{"compound": "MgV2Cl6", "space_group": "C2/m", "method": "rVV10", "remark": "not the ground state; doubtful", "mean electron effective mass [m_e]": 1.37}
{"compound": "InGa2Al3P6", "space_group": "Pmm2", "method": "DFT (PBEsol)", "mean electron effective mass [m_e]": 0.34}
{"compound": "TeSeO6", "space_group": "R-3", "system": "1 + 1 superlattice", "method": "DFT (PBEsol)", "mean electron effective mass [m_e]": 0.43}
{"compound": "Pb3Cd2SeTe4", "space_group": "R-3m", "method": "TM", "remark": "doubtful: the gap is so narrow that the bands may be inverted", "mean electron effective mass [m_e]": 0.16}
{"compound": "Zn2La2CuAgP4", "space_group": "Cm", "method": "r2SCAN+rVV10", "mean electron effective mass [m_e]": 0.32}
{"compound": "CaMgBiI", "space_group": "R-3m", "method": "mBEEF", "mean electron effective mass [m_e]": 0.37}
{"compound": "AlInSi2O7", "space_group": "C2", "method": "r2SCAN meta-GGA", "mean electron effective mass [m_e]": 0.45}
{"compound": "Fr2MnCl6", "space_group": "Fm-3m", "method": "r2SCAN meta-GGA", "mean electron effective mass [m_e]": 1.37}
{"compound": "HgSnCl6", "space_group": "R-3", "method": "HSE06 hybrid DFT", "mean electron effective mass [m_e]": 0.45}
{"compound": "K2CsI2Br", "space_group": "Immm", "method": "TASK", "mean electron effective mass [m_e]": 0.63}
{"compound": "BiSbSe2Te", "space_group": "P21/m", "method": "r2SCAN+D3(BJ)", "mean electron effective mass [m_e]": 0.15}
{"compound": "LiNbIrTl", "space_group": "F-43m", "method": "TASK", "mean electron effective mass [m_e]": 0.34}
{"compound": "In5P3As2", "space_group": "C2", "method": "HLE16", "mean electron effective mass [m_e]": 0.06}
{"compound": "Lu2CN2O2", "space_group": "P63/mmc", "method": "revTPSS", "mean electron effective mass [m_e]": 0.60}
{"compound": "Sn4ZnPbS2Te4", "space_group": "Cm", "method": "DFT (PBEsol)", "mean electron effective mass [m_e]": 0.39}
{"compound": "CsLaSeTe", "space_group": "R3m", "method": "r2SCAN meta-GGA", "mean electron effective mass [m_e]": 0.58}
{"compound": "InGaSe2", "space_group": "R3m", "method": "r2SCAN+D3(BJ)", "mean electron effective mass [m_e]": 0.13}
{"compound": "SrGeF6", "space_group": "Fm-3m", "method": "WC", "mean electron effective mass [m_e]": 0.70}
{"compound": "CsScTe2", "space_group": "R3m", "method": "r2SCAN meta-GGA", "mean electron effective mass [m_e]": 0.67}
{"compound": "TeAsI", "space_group": "P63mc", "method": "r2SCAN meta-GGA", "mean electron effective mass [m_e]": 0.25}
{"compound": "MgSn3O4", "space_group": "Pmm2", "method": "TASK", "mean electron effective mass [m_e]": 0.42}
{"compound": "MgSn2S3", "space_group": "I4/mmm", "method": "DFT (PBEsol)", "remark": "doubtful: the gap is so narrow that the bands may be inverted", "mean electron effective mass [m_e]": 0.11}
{"compound": "Sc2ZnSnO6", "space_group": "R3", "method": "DFT-LDA", "mean electron effective mass [m_e]": 0.45}
{"compound": "LaAuSe2", "space_group": "Pnnm", "method": "BEEF-vdW", "mean electron effective mass [m_e]": 0.61}
{"compound": "Cd5SSe4", "space_group": "I-4", "method": "vdW-DF-cx", "mean electron effective mass [m_e]": 0.07}
{"compound": "BaSnZr2O6", "space_group": "Imm2", "method": "DFT (PBEsol)", "mean electron effective mass [m_e]": 0.62}
{"compound": "Cs2La2ZnCdSe6", "space_group": "Amm2", "method": "DFT (PBEsol)", "mean electron effective mass [m_e]": 0.27}
{"compound": "CaBiAlO4", "space_group": "C2/m", "method": "r2SCAN+D3(BJ)", "mean electron effective mass [m_e]": 0.58}
{"compound": "InAl3AsSb3", "space_group": "R3m", "method": "HSE06 hybrid DFT", "mean electron effective mass [m_e]": 0.10}
{"compound": "CuGa2AsSeS", "space_group": "C2221", "method": "LDA+U", "mean electron effective mass [m_e]": 0.06}
{"compound": "Ag2HgSiSSe3", "space_group": "Cm", "method": "TPSS", "remark": "doubtful: the gap is so narrow that the bands may be inverted", "mean electron effective mass [m_e]": 0.09}
{"compound": "Ca2SnTe3", "space_group": "P-3m1", "method": "DFT (PBEsol)", "mean electron effective mass [m_e]": 0.42}